Calculated properties

Compound, System, Method, Remark, Onset of the O K-edge absorption (where the cross-section reaches 0.25 Mb) [eV], Centroid of the O K-edge absorption (over 528 to 548 eV) [eV], Peak energy of the O K-edge absorption (1st of 2 peaks) [eV], Peak energy of the O K-edge absorption (2nd of 2 peaks) [eV]
amorphous InGaZnO4, "O atom (of a hydroxyl; neighbours Ga at 1.98 Å (which has 5 O), In at 2.20 Å (6 O), Zn at 2.30 Å (5 O); H at 0.969 Å; 0.97 Å from the defect) at interstitial H (charge +1; as a hydroxyl; nearest metals Zn at 2.5 Å, Ga at 2.5 Å, In at 2.6 Å, Zn at 2.6 Å and In at 2.9 Å), 1 eV broadening, energy scale calibrated to ZnO's measured peak", r2SCAN with half a core hole, such values missed their lab check; a learned potential made the glass; includes a lasting rearrangement of the glass, 533.84, 540.09, 536.5, 539.6